compound  space group  system  functional  result
Hg2Zn5S5Se2  R3m  (0001) biaxial strain, ε = -0.8%  r²SCAN  electron band mass 0.13 m_0
copper cyanide (CuCN)  P6mm  using the AuCN cell parameters  r2SCAN+D3(BJ)  electron band mass 0.41 m_0
Pt7Cu  Fm-3m  -  LAK  D(E) averaged from about 0.2 eV below to about 0.2 eV above E_F 1.178 states/eV per atom
Au2NiSn  P4/mmm  -  HSE06  frequency of the lowest Γ-point optical mode (negative values denote imaginary frequencies) 47.20 cm-1